Calculated properties

rock-salt sodium bromide (Fm-3m), (110) face, film 12.6 angstroms in thickness
functional: AM05
E_surf: 0.27 J/m²
measured: NaBr (Fm-3m): surface energy 0.178 J/m² ((001) face, extrapolated to 0 K, cleavage or contact angle)